When a neutral Al-on-In antisite defect in rhombohedral Al2GaIn3N6 (R3, #146) (24-atom supercell, elemental reference states) is calculated with r2SCAN+D3(BJ), the formation energy is -3.31 eV.
When a neutral Ga-on-In antisite in In2GaAlSb4 (P-4m2) (32-atom cell, from the pure elements) is calculated with WC (remark: doubtful: it includes the strain energy of another functional's geometry), the formation energy is -0.07 eV.
We ran r²SCAN on monoclinic SnNbTaO6 (C2, #5) and found that its hole eff. mass (directional harmonic avg.) is 1.057 m₀ and its mixing energy relative to Ta2SnO6 and Nb2SnO6 in the C2/c structure is 0.584 meV per atom.
When the tetragonal Al2Cu4Y (101) surface (I4/mmm, #139) (11.9 Å thick film) is calculated with r²SCAN, the calculated band-gap energy is 0.00 eV.